Relaxed structures from a DFT study of C on Si's site next to interstitial Co in Si (Fd-3m)

They can include metastable forms and reference structures, such as a clean host or a free molecule. Learned potentials proposed many of the starting structures, and made any amorphous part.

A periodic cell (CCoSi215, charge +1, net moment 2 μB), relaxed in HSE06:
217
Lattice="16.3327 0 0 0 0 16.3327 0 -16.3327 0" pbc="T T T"
Si 3.364 -12.891 0.642
Si 0.681 -15.654 0.68
Si 6.117 -15.723 0.73
Si 11.562 -15.658 0.688
Si 8.848 -12.939 0.679
Si 14.291 -12.933 0.683
Si 0.677 -10.2 0.68
Si 6.126 -10.206 0.683
Si 11.569 -10.21 0.683
Si 3.408 -7.476 0.686
Si 8.849 -7.487 0.678
Si 14.292 -7.483 0.682
Si 0.691 -4.761 0.686
Si 11.572 -4.769 0.677
Si 8.811 -2.078 0.717
Si 14.291 -2.043 0.682
Si 6.134 -4.701 0.75
Si 3.475 -2.052 0.753
Si 4.713 -14.255 1.991
Si 10.164 -14.33 2.04
Si 15.654 -14.296 2.042
Si 2.031 -11.559 2.049
Si 7.494 -11.573 2.033
Si 12.92 -11.581 2.044
Si 4.766 -8.843 2.044
Si 10.207 -8.845 2.041
Si 15.662 -8.832 2.046
Si 2.087 -6.081 2.046
Si 7.49 -6.125 2.037
Si 12.929 -6.123 2.043
Si 10.211 -3.416 2.045
Si 15.656 -3.401 2.042
Si 2.051 -0.691 2.026
Si 12.928 -0.684 2.044
Si 4.956 -3.226 2.233
Si 7.322 -0.952 2.205
Si 3.452 -15.723 3.394
Si 8.797 -15.723 3.41
Si 14.291 -15.656 3.402
Co 6.125 -15.591 3.402
Si 0.703 -12.957 3.403
Si 11.547 -12.957 3.402
Si 6.125 -12.916 3.402
Si 3.406 -10.205 3.403
Si 8.844 -10.206 3.402
Si 14.291 -10.208 3.402
Si 0.707 -7.459 3.402
Si 6.125 -7.479 3.402
Si 11.543 -7.46 3.403
Si 14.291 -4.76 3.402
Si 3.473 -4.701 3.412
Si 8.777 -4.701 3.393
C 6.125 -2.076 3.402
Si 0.689 -2.04 3.402
Si 11.561 -2.04 3.403
Si 7.294 -3.226 4.571
Si 4.928 -0.952 4.599
Si 2.086 -14.33 4.764
Si 7.537 -14.255 4.814
Si 12.928 -14.296 4.762
Si 4.756 -11.573 4.772
Si 10.218 -11.559 4.755
Si 15.663 -11.581 4.761
Si 2.043 -8.845 4.764
Si 7.483 -8.843 4.761
Si 12.921 -8.832 4.759
Si 4.76 -6.125 4.768
Si 10.163 -6.081 4.759
Si 15.653 -6.123 4.762
Si 2.039 -3.416 4.759
Si 12.926 -3.401 4.762
Si 10.199 -0.691 4.779
Si 15.655 -0.684 4.761
Si 0.688 -15.658 6.117
Si 6.133 -15.723 6.075
Si 11.569 -15.654 6.125
Si 3.402 -12.939 6.125
Si 14.292 -12.933 6.122
Si 0.681 -10.21 6.122
Si 6.124 -10.205 6.122
Si 11.573 -10.2 6.125
Si 3.4 -7.487 6.127
Si 8.841 -7.476 6.119
Si 14.29 -7.483 6.122
Si 0.678 -4.769 6.128
Si 11.559 -4.761 6.118
Si 6.116 -4.701 6.054
Si 3.439 -2.078 6.088
Si 8.775 -2.052 6.052
Si 14.291 -2.043 6.122
Si 8.886 -12.891 6.163
Si 4.763 -14.33 7.442
Si 7.482 -6.081 7.44
Si 10.164 -3.404 7.441
Si 2.078 -0.677 7.449
Si 10.221 -14.296 7.498
Si 15.657 -14.295 7.482
Si 2.041 -11.571 7.486
Si 7.478 -11.559 7.496
Si 12.933 -11.568 7.484
Si 4.763 -8.845 7.484
Si 10.205 -8.839 7.482
Si 15.651 -8.847 7.484
Si 2.04 -6.128 7.488
Si 12.926 -6.121 7.482
Si 4.768 -3.416 7.489
Si 15.653 -3.402 7.483
Si 7.501 -0.691 7.476
Si 12.928 -0.684 7.483
Si 3.41 -15.658 8.839
Si 8.847 -15.654 8.846
Si 14.293 -15.656 8.844
Si 6.124 -12.957 8.824
Si 0.68 -12.932 8.847
Si 3.406 -10.21 8.846
Si 14.292 -10.207 8.847
Si 0.679 -7.487 8.848
Si 6.125 -7.459 8.82
Si 11.568 -7.483 8.846
Si 3.399 -4.769 8.849
Si 8.841 -4.761 8.837
Si 14.289 -4.762 8.845
Si 0.704 -2.044 8.824
Si 6.125 -2.04 8.839
Si 11.542 -2.044 8.819
Si 11.576 -12.926 8.853
Si 8.847 -10.2 8.851
Si 2.045 -14.295 10.203
Si 7.485 -14.296 10.206
Si 12.933 -14.295 10.211
Si 4.766 -11.581 10.197
Si 10.207 -11.568 10.21
Si 15.652 -11.569 10.208
Si 2.044 -8.847 10.209
Si 7.482 -8.832 10.198
Si 12.93 -8.846 10.207
Si 4.766 -6.123 10.207
Si 10.204 -6.121 10.203
Si 15.651 -6.123 10.209
Si 2.044 -3.402 10.207
Si 7.485 -3.401 10.204
Si 12.918 -3.4 10.195
Si 4.767 -0.684 10.205
Si 10.206 -0.684 10.205
Si 15.663 -0.685 10.197
Si 0.683 -15.656 11.567
Si 6.125 -15.656 11.569
Si 11.567 -15.656 11.57
Si 3.405 -12.933 11.568
Si 8.845 -12.933 11.569
Si 14.291 -12.93 11.569
Si 0.681 -10.207 11.568
Si 6.125 -10.208 11.569
Si 11.569 -10.207 11.569
Si 3.405 -7.483 11.57
Si 8.845 -7.483 11.568
Si 14.291 -7.485 11.569
Si 0.682 -4.762 11.571
Si 6.125 -4.76 11.569
Si 11.568 -4.762 11.567
Si 3.405 -2.043 11.569
Si 8.845 -2.043 11.569
Si 14.291 -2.043 11.569
Si 4.765 -14.296 12.932
Si 10.204 -14.295 12.934
Si 15.649 -14.295 12.927
Si 2.043 -11.568 12.927
Si 7.484 -11.581 12.94
Si 12.93 -11.569 12.93
Si 4.768 -8.832 12.939
Si 10.206 -8.847 12.929
Si 15.653 -8.846 12.93
Si 2.046 -6.121 12.934
Si 7.484 -6.123 12.931
Si 12.931 -6.123 12.929
Si 4.765 -3.401 12.934
Si 10.206 -3.403 12.931
Si 15.665 -3.4 12.942
Si 2.044 -0.684 12.932
Si 7.483 -0.684 12.932
Si 12.919 -0.685 12.94
Si 3.403 -15.654 14.291
Si 8.84 -15.658 14.298
Si 14.29 -15.656 14.293
Si 6.125 -12.957 14.313
Si 0.674 -12.926 14.284
Si 11.569 -12.932 14.29
Si 3.403 -10.2 14.287
Si 8.844 -10.21 14.291
Si 14.291 -10.207 14.291
Si 0.681 -7.483 14.291
Si 6.124 -7.46 14.317
Si 11.571 -7.487 14.289
Si 3.409 -4.761 14.301
Si 8.85 -4.769 14.288
Si 14.293 -4.762 14.292
Si 0.708 -2.044 14.318
Si 6.125 -2.04 14.299
Si 11.546 -2.044 14.314
Si 2.029 -14.296 15.639
Si 4.772 -11.559 15.642
Si 10.21 -6.128 15.65
Si 7.482 -3.416 15.649
Si 7.487 -14.33 15.696
Si 12.926 -14.295 15.656
Si 10.209 -11.571 15.651
Si 15.65 -11.568 15.653
Si 2.045 -8.839 15.655
Si 7.487 -8.845 15.653
Si 12.931 -8.847 15.654
Si 4.768 -6.081 15.697
Si 15.657 -6.121 15.656
Si 2.086 -3.404 15.696
Si 12.929 -3.403 15.654
Si 4.748 -0.691 15.661
Si 10.172 -0.677 15.688
Si 15.655 -0.684 15.654

A periodic cell (CCoSi215, charge +1, net moment 2 μB), relaxed in HSE06:
217
Lattice="16.3327 0 0 0 0 16.3327 0 -16.3327 0" pbc="T T T"
Si 0.683 -15.654 0.678
Si 6.124 -15.652 0.682
Si 11.561 -15.642 0.67
Si 3.403 -12.93 0.68
Si 8.85 -12.94 0.692
Si 14.29 -12.927 0.678
Si 0.681 -10.208 0.68
Si 6.127 -10.211 0.678
Si 11.567 -10.198 0.692
Si 3.4 -7.484 0.678
Si 8.855 -7.496 0.669
Si 14.292 -7.487 0.682
Si 0.671 -4.761 0.692
Si 6.115 -4.756 0.67
Si 11.577 -4.772 0.684
Si 3.413 -2.044 0.692
Si 8.839 -2.033 0.683
Si 14.302 -2.05 0.67
Si 4.764 -14.291 2.043
Si 15.659 -14.284 2.037
Si 2.042 -11.569 2.041
Si 7.489 -11.57 2.044
Si 12.928 -11.568 2.044
Si 4.757 -8.854 2.037
Si 15.653 -8.847 2.043
Si 7.448 -6.163 2.002
Si 2.041 -6.122 2.044
Si 12.931 -6.126 2.049
Si 10.208 -3.403 2.027
Si 2.042 -0.683 2.044
Si 7.485 -0.68 2.049
Si 12.969 -0.642 2.002
Si 10.208 -14.314 2.068
Si 10.209 -8.824 2.068
Si 4.787 -3.402 2.068
Si 15.63 -3.403 2.068
Si 3.407 -15.656 3.406
Si 8.846 -15.696 3.441
Si 14.304 -15.639 3.407
Si 0.684 -12.927 3.405
Si 6.129 -12.934 3.406
Si 11.568 -12.932 3.407
Si 3.4 -10.211 3.405
Si 8.848 -10.206 3.407
Si 14.288 -10.204 3.405
Si 0.677 -7.482 3.406
Si 6.112 -7.499 3.407
Si 11.57 -7.442 3.441
Si 3.405 -4.763 3.407
Si 8.796 -4.815 3.366
Si 14.247 -4.765 3.441
Si 0.679 -2.043 3.407
Si 6.169 -2.041 3.441
Si 11.62 -1.991 3.366
Co 10.208 -3.403 4.701
Si 2.043 -14.294 4.767
Si 7.493 -14.298 4.768
Si 12.93 -14.291 4.764
Si 4.766 -11.571 4.767
Si 10.208 -11.569 4.767
Si 15.65 -11.568 4.767
Si 2.04 -8.844 4.767
Si 7.486 -8.847 4.764
Si 12.923 -8.84 4.768
Si 4.764 -6.125 4.764
Si 10.2 -6.075 4.834
Si 15.645 -6.117 4.768
Si 2.042 -3.403 4.767
Si 7.536 -3.411 4.834
Si 12.881 -3.395 4.834
Si 4.771 -0.688 4.768
Si 10.216 -0.73 4.834
Si 15.652 -0.68 4.764
Si 0.678 -15.654 6.128
Si 6.161 -15.688 6.121
Si 11.585 -15.662 6.134
Si 3.414 -12.941 6.128
Si 8.85 -12.932 6.127
Si 14.289 -12.932 6.128
Si 0.67 -10.197 6.128
Si 6.127 -10.206 6.128
Si 11.566 -10.206 6.127
Si 3.405 -7.484 6.128
Si 8.832 -7.476 6.134
Si 14.255 -7.45 6.121
Si 0.678 -4.761 6.127
Si 6.134 -4.779 6.134
Si 3.405 -2.044 6.127
Si 14.282 -2.026 6.134
Si 11.405 -4.6 6.395
Si 9.011 -2.206 6.395
Si 4.787 -14.314 7.487
Si 10.209 -14.299 7.484
Si 15.625 -14.318 7.488
Si 2.042 -11.569 7.487
Si 7.488 -11.569 7.486
Si 12.928 -11.569 7.486
Si 4.791 -8.82 7.488
Si 10.208 -8.839 7.484
Si 15.629 -8.824 7.487
Si 2.042 -6.123 7.486
Si 7.558 -6.052 7.495
Si 12.894 -6.088 7.521
Si 4.772 -3.403 7.484
C 10.208 -3.403 7.519
Si 15.644 -3.402 7.484
Si 12.858 -0.753 7.495
Si 2.042 -0.683 7.486
Si 7.523 -0.717 7.521
Si 9.039 -4.571 8.669
Si 11.377 -2.234 8.669
Si 3.404 -15.655 8.846
Si 14.247 -15.697 8.848
Si 0.669 -12.942 8.843
Si 6.127 -12.931 8.846
Si 11.568 -12.934 8.844
Si 3.415 -10.196 8.843
Si 8.848 -10.204 8.844
Si 14.289 -10.207 8.846
Si 0.68 -7.484 8.846
Si 6.169 -7.441 8.848
Si 3.407 -4.763 8.844
Si 0.677 -2.043 8.844
Si 8.851 -15.649 8.86
Si 11.565 -7.489 8.86
Si 14.294 -4.76 8.86
Si 6.122 -2.046 8.86
Si 10.217 -6.055 10.145
Si 7.556 -3.393 10.145
Si 12.86 -3.412 10.145
Si 10.199 -0.751 10.145
Si 2.04 -14.293 10.205
Si 7.483 -14.288 10.212
Si 12.924 -14.301 10.204
Si 4.765 -11.567 10.205
Si 10.208 -11.569 10.204
Si 15.651 -11.571 10.205
Si 2.044 -8.845 10.205
Si 7.492 -8.837 10.204
Si 12.934 -8.85 10.212
Si 4.774 -6.119 10.204
Si 15.655 -6.128 10.212
Si 2.042 -3.403 10.204
Si 4.761 -0.677 10.212
Si 15.643 -0.687 10.204
Si 11.565 -15.698 11.524
Si 8.851 -7.44 11.524
Si 6.171 -4.759 11.524
Si 14.246 -2.046 11.524
Si 0.676 -15.656 11.564
Si 6.123 -15.65 11.571
Si 3.402 -12.929 11.566
Si 8.849 -12.931 11.566
Si 14.287 -12.935 11.564
Si 0.682 -10.209 11.566
Si 6.129 -10.203 11.564
Si 11.568 -10.207 11.566
Si 3.408 -7.482 11.564
Si 14.293 -7.488 11.571
Si 0.68 -4.762 11.566
Si 11.573 -4.768 11.568
Si 3.404 -2.043 11.566
Si 8.843 -2.037 11.568
Si 4.762 -14.289 12.931
Si 10.209 -14.318 12.903
Si 15.652 -14.292 12.927
Si 2.042 -11.569 12.929
Si 7.488 -11.568 12.926
Si 12.928 -11.57 12.926
Si 4.765 -8.846 12.927
Si 10.208 -8.821 12.903
Si 15.654 -8.849 12.931
Si 2.043 -6.123 12.926
Si 7.492 -6.119 12.919
Si 12.933 -6.127 12.93
Si 4.79 -3.403 12.903
Si 10.208 -3.403 12.922
Si 15.626 -3.402 12.903
Si 2.041 -0.683 12.926
Si 7.484 -0.678 12.93
Si 12.925 -0.686 12.919
Si 3.402 -15.654 14.291
Si 8.846 -15.653 14.288
Si 14.288 -15.656 14.283
Si 0.68 -12.931 14.289
Si 6.127 -12.929 14.291
Si 11.565 -12.939 14.275
Si 3.403 -10.207 14.289
Si 8.851 -10.199 14.275
Si 14.29 -10.209 14.291
Si 0.682 -7.484 14.291
Si 6.129 -7.482 14.283
Si 11.57 -7.485 14.288
Si 3.412 -4.759 14.275
Si 8.85 -4.761 14.286
Si 14.29 -4.764 14.288
Si 0.672 -2.046 14.275
Si 6.126 -2.041 14.288
Si 11.567 -2.044 14.286
Si 12.93 -14.287 15.643
Si 7.486 -8.851 15.643
Si 4.76 -6.125 15.643
Si 10.209 -6.122 15.649
Si 7.489 -3.402 15.649
Si 12.927 -3.403 15.649
Si 10.207 -0.683 15.649
Si 15.657 -0.68 15.643
Si 2.042 -14.291 15.651
Si 7.489 -14.291 15.653
Si 4.764 -11.57 15.651
Si 10.208 -11.569 15.651
Si 15.652 -11.568 15.651
Si 2.041 -8.847 15.651
Si 12.928 -8.847 15.653
Si 15.652 -6.122 15.653
Si 2.042 -3.403 15.651
Si 4.764 -0.683 15.653
